Simulation summary

tetragonal InAl₃As₄ [P-4m2, no. 115], neutral As vacancy (site 5 of 5), 32-site supercell, all Δμ = 0 relative to the elemental phases
functional: DFT-PBEsol
E_form: 3.58 eV

tetragonal Sr₁₀Bi₄O₃ [I4/mmm, no. 139], neutral Sr vacancy (site 2 of 4), 34-site supercell, all Δμ = 0 relative to the elemental phases
functional: SevenNet-0 (machine-learned potential)
E_form: 0.79 eV

hexagonal HfNb₂AlC₂ [P6₃/mmc, no. 194], neutral O at an interstitial site, 48-site supercell, all Δμ = 0 relative to the elemental phases
functional: hybrid DFT (HSE06)
remark: doubtful: it includes the strain energy of another functional's geometry
E_form: -2.08 eV

tetragonal La₆AlBi [P4/mmm, no. 123], neutral Bi vacancy, 32-site supercell, all Δμ = 0 relative to the elemental phases
functional: PET-OMat-S (machine-learned potential)
E_form: 3.17 eV

monoclinic Mn₂SCl₂ [C2/m, no. 12], neutral Mn vacancy, 30-site supercell, all Δμ = 0 relative to the elemental phases
functional: rVV10
E_form: 1.14 eV

cubic Ba₂ScFeO₆ [Fm-3m, no. 225], neutral Sc vacancy, 40-site supercell, all Δμ = 0 relative to the elemental phases
functional: DFT (r2SCAN)
remark: not the ground state
E_form: 12.34 eV

trigonal LaPdCd [P31m, no. 157], neutral interstitial Pd, 27-site supercell, all Δμ = 0 relative to the elemental phases
functional: optPBE-vdW
remark: doubtful: it includes the strain energy of another functional's geometry
E_form: 1.01 eV

monoclinic Ba₂GeO₂Te₂ [P2₁/m, no. 11], neutral Ge vacancy, 28-site supercell, all Δμ = 0 relative to the elemental phases
functional: r2SCAN+rVV10
E_form: 4.84 eV